With DFT-r2SCAN, we obtain for an In atom (bonded to 6 O; 3.57 Å from the defect) at interstitial H (charge -1; as H on metal; nearest metals Zn at 1.7 Å, In at 1.8 Å, Ga at 3.0 Å, Zn at 3.0 Å and Ga at 3.5 Å) in amorphous phase of InGaZnO₄ (270 K/ps quench) (remark: such values missed their lab check, which had only other elements; a learned potential made the glass; usually not the lowest form at this charge) an indium-115 quadrupolar coupling C_Q of 228 MHz and an electric field gradient asymmetry parameter of 0.52.